Simulation summary

According to DFT-r2SCAN, the (100) surface plane of yttrium nickel borocarbide (YNi2B2C) (I4/mmm) (3.5 Å film) has a density of states within about 0.2 eV of the Fermi energy of 0.512 states/eV per atom.
At the DFT-PBE level, the (11-20) Sn4C3Ge surface (R3m) (7.5 Å film) shows a surface energy σ of 0.9 J m-2.
According to DFT-HSE06, the (010) surface of TiSiO4 (Cmmm) (15.9 Å film) has a calculated minimum direct energy gap of 2.407 eV.
According to DFT-r2SCAN, the (100) Cu6Pt surface (C2/m) (8.6 Å film) has a density of states within about 0.2 eV of the Fermi energy of 0.342 states/eV per atom.
According to DFT-PBEsol, the (010) orthorhombic copper diselenide surface (12.5 Å film) has a vacuum work function of 5.2 eV.
At the MACE-MPA-0 (machine-learned potential) level, the (001) Cu5Co surface (P2/m) (6.2 Å film) shows a surface energy σ of 1.3 J m-2.
At the vdW-DF-cx level, Al3RhIr2 (P-3m1) (remark: doubtful) shows a density of states within about 0.4 eV of the Fermi energy of 0.299 states/eV per atom.
At the DFT-PBEsol level, the (001) surface of TaMoO4 (P21/c) (5.0 Å film) shows a vacuum work function of 5.3 eV.
According to PBE+D3(BJ), a sheet of Mo3SSe4Te (Cm) (2 layers) (remark: doubtful) has an ionization energy of 5.4 eV.
At the rev-vdW-DF2 level, the (110) WGeSi surface (I4mm) (11.5 Å film) shows a density of states within about 0.2 eV of the Fermi energy of 0.622 states/eV per atom.
According to DFT-r2SCAN, a neutral Cu interstitial in BaSrCd4P4 (C2/m) (30-atom cell) has a calculated widest gap in the density of states around E_F of 0.805 eV and a calculated energy gap between occupied and unoccupied states of 0.000 eV.
At the PBE+rVV10L level, ordered GaAs0.2Sb0.8 (R3m) (remark: doubtful: it includes the strain energy of another functional's geometry) shows a heat of formation of -0.1 eV per atom.
At the optB88-vdW level, Y4As2S3 (P-6m2) shows a heat of formation of -1.8 eV per atom.
At the HSE03 level, a sheet of SnZrS4 shows an ionization energy of 7.0 eV.
At the DFT-PBEsol level, the (010) surface of TiGeSi (P21/c) (9.8 Å film) shows a density of states within about 0.2 eV of the Fermi energy of 0.619 states/eV per atom.
According to LAK, magnesium-site copper (CuMg) in perovskite potassium trifluoromagnesate (25% Cu) has a calculated widest gap in the density of states around E_F of 4.642 eV and a calculated energy gap between occupied and unoccupied states of 0.000 eV.
According to DFT-PBEsol, Pd2Co2Fe (C2/m) has a closest atom–atom distance of 2.404 Å.
According to DFT-PBE, the (010) baddeleyite titanium(IV) oxide surface (9.7 Å film) (remark: doubtful: it includes the strain energy of another functional's geometry) has a surface energy σ of 2.0 J m-2. Experiment gives TiO2 (rutile, P42/mnm) a mean surface energy of 2.2 J/m² (surface enthalpy).
At the PBE+D3(BJ) level, W4SeTe7 (Pm) shows an average spacing between adjacent layers of 13.46 Å.
At the DFT-PBEsol level, Cu2Al3 (P-3m1) shows a density of states within about 0.2 eV of the Fermi energy of 0.281 states/eV per atom.
At the PBE+D3(BJ) level, a sheet of SnSSe (P2/m) (5 layers) shows a mean NN distance of 2.637 Å, a height difference Δz between the highest and lowest atoms of 27.02 Å and an average spacing between adjacent layers of 5.942 Å.
At the MACE-MPA-0 (machine-learned potential) level, Ga3ScO6 (Cm) shows a heat of formation of -2.4 eV per atom.
At the DFT-PBEsol level, a neutral nitrogen self-interstitial (N_i) in w-boron nitride (36-atom cell, B-rich) shows a ΔE_f of 11.4 eV.
According to HSE06@PBE, a 2D sheet of ordered MoS0.5SeTe0.5 (P21/m) (2 layers) has an electron affinity χ of 3.6 eV.
According to DFT-PBE, the (100) surface plane of aluminium orthophosphate (AlPO4) (I-4) (10.1 Å film) has an ionization energy of 8.4 eV.
According to DFT-PBEsol, the (110) rocksalt indium mononitride surface (9.8 Å film) has a density of states within about 0.2 eV of the Fermi energy of 0.147 states/eV per atom.
At the PBE+D3 level, the (001) Al4Cu surface (C2/m) (11.9 Å film) shows a vacuum work function of 4.5 eV.
At the DFT-PBEsol level, the (11-20) surface of CdZnSSe (R3m) (8.0 Å film) shows an ionization energy of 5.8 eV.
At the DFT-PBEsol level, neutral cobalt on the nickel site (CoNi) in Al4NiCo2Ir (Pmm2) (32-atom cell) shows a mean outward NN displacement Δr around the defect of -0.015 Å and a greatest distance moved by any host atom of 0.019 Å.
According to r2SCAN+D3(BJ)-ATM, the neutral zinc vacancy (VZn) in ZnMg2O3 (P-3m1) (24-atom cell, from the pure elements) has a ΔE_f of 6.1 eV.
According to DFT-PBE, ordered Hf0.25Ti0.75SO (Cmmm) has an average distance from S to its 3 nearest neighbors of 2.439 Å.
At the DFT-r2SCAN level, the (11-20) ordered Ba0.5Ca0.5Ga2P2 surface (P-3m1) (5.9 Å film) (remark: doubtful: it includes the strain energy of another functional's geometry) shows a surface energy σ of 0.9 J m-2.